{"formula": "Cd3NiCr8S16", "sg": "P63mc", "case": "(10-12) surface", "xc": "r²SCAN", "surface formation energy [J m-2]": 0.91}
{"formula": "chalcopyrite CdGeAs2 (103) surface", "xc": "r²SCAN+rVV10", "surface formation energy [J m-2]": 0.75}
{"formula": "LiZnAsSe4 (101) surface", "sg": "I-4", "xc": "r²SCAN", "remark": "perhaps lowered by a distortion", "surface formation energy [J m-2]": 0.31}
{"formula": "BaAgCuTiSe4 (001) surface", "sg": "I-4", "xc": "r²SCAN", "remark": "perhaps lowered by a distortion", "surface formation energy [J m-2]": 0.43}
{"formula": "Mn3Al (11-21) surface", "sg": "P63/mmc", "xc": "r²SCAN", "surface formation energy [J m-2]": 1.83}
{"formula": "ThMnSi2 (061) surface", "sg": "Cmcm", "xc": "r²SCAN", "surface formation energy [J m-2]": 1.20}
{"formula": "BeInAl2SiN5", "sg": "P1", "case": "(301) surface", "xc": "r²SCAN", "remark": "may be polar", "surface formation energy [J m-2]": 2.01}
{"formula": "AlVN2", "sg": "P63/mmc", "case": "(10-13) surface", "xc": "r²SCAN", "surface formation energy [J m-2]": 2.77}
{"formula": "ZrTiCrMn3 (10-10) surface", "sg": "P63mc", "xc": "r²SCAN", "surface formation energy [J m-2]": 1.90}
{"formula": "TaSiAs (001) surface", "sg": "P4/nmm", "xc": "r²SCAN", "surface formation energy [J m-2]": 0.93}
{"formula": "NbMn2C2 (01-18) surface", "sg": "R-3m", "xc": "r²SCAN", "surface formation energy [J m-2]": 1.75}
{"formula": "w-BN", "sg": "P63mc", "case": "(11-20) surface", "xc": "r²SCAN", "surface formation energy [J m-2]": 2.39}
{"formula": "InGaGe2Te (061) surface", "sg": "C2221", "xc": "r²SCAN+rVV10", "surface formation energy [J m-2]": 0.74}
{"formula": "PtWO4 (010) surface", "sg": "Cmmm", "xc": "r²SCAN", "surface formation energy [J m-2]": 0.04}
{"formula": "Ge4Se3S", "sg": "P-1", "case": "(1-12) surface", "xc": "r²SCAN+rVV10", "surface formation energy [J m-2]": 0.33}
{"formula": "YCo4Si (041) surface", "sg": "Cmmm", "xc": "r²SCAN", "surface formation energy [J m-2]": 1.92}
{"formula": "InVO4 (121) surface", "sg": "Pban", "xc": "r²SCAN", "remark": "perhaps lowered by a distortion", "surface formation energy [J m-2]": 0.57}
{"formula": "Bi3RhZrIr3O14 (02-21) surface", "sg": "R-3m", "xc": "r²SCAN", "surface formation energy [J m-2]": 1.15}
{"formula": "β-Ag3VO4 (213) surface", "xc": "r²SCAN", "remark": "perhaps lowered by a distortion", "surface formation energy [J m-2]": 0.41}
{"formula": "HgSb2S", "sg": "R3m", "case": "(11-20) surface", "xc": "r²SCAN+rVV10", "surface formation energy [J m-2]": 0.40}
{"formula": "BaCu3O4", "sg": "Cmmm", "case": "(121) surface", "xc": "r²SCAN", "surface formation energy [J m-2]": 0.85}
{"formula": "stannite Cu2HgSiTe4 (001) surface", "sg": "I-42m", "xc": "r²SCAN+rVV10", "remark": "may be polar", "surface formation energy [J m-2]": 0.92}
{"formula": "D019 TiCo3 (11-20) surface", "xc": "r²SCAN", "surface formation energy [J m-2]": 2.21}
{"formula": "Mn2RuAl2Ge", "sg": "P4/mmm", "case": "(001) surface", "xc": "r²SCAN", "surface formation energy [J m-2]": 1.12}